DFT results

We ran r2SCAN on hexagonal AuSn (P6₃/mmc) (NiAs-type crystal, [0001] tensile test, cell otherwise free to relax) (remark: not checked against measurements) and found that its nominal tensile strain at the stress maximum is 6.6 %.
We ran PBEsol on orthorhombic Ni₂Si (Pnma) (Co₂Si structure with b < a < c, under uniaxial tensile stress in the [100] direction) (remark: not checked against measurements) and found that its nominal tensile strain at the stress maximum is 7.5 %.
When hexagonal Si (P6₃/mmc) (hexagonal-diamond structure, in tension along [2-1-10], other stresses relaxed) is calculated with r2SCAN (remark: not checked against measurements), the nominal tensile strain at the stress maximum is 25 %.
We ran RPBE on cubic CoFe (Pm3̄m) ([110] tensile deformation with full transverse and shear relaxation) (remark: not checked against measurements; in PBEsol an instability sets in before the peak) and found that its nominal tensile strain at the stress maximum is 27.5 %.
When cubic NaCl (Fm3̄m) ([110] tensile deformation with full transverse and shear relaxation) is calculated with PBEsol (remark: not checked against measurements; in r2SCAN an instability sets in before the peak), the nominal tensile strain at the stress maximum is 30 %.